Simulation summary

crystal	system	functional	remark	mean Born effective charge on Ca atoms [e]	mean Born effective charge on Zr atoms [e]	mean Born effective charge on Hf atoms [e]	mean Born effective charge on O atoms [e]
tetragonal (P42/nmc) phase of Hf₀.₂₅Zr₀.₇₅O₂ doped with Ca on 6.25% of cation sites, with 3.12% of the O sites vacant for charge compensation	0 GPa, Zr₂₃Hf₇Ca₂O₆₂ quasirandom supercell, single configuration	r²SCAN+rVV10	the tetragonal cell is distorted, and is tetragonal only on average	2.54	5.36	5.19	-2.66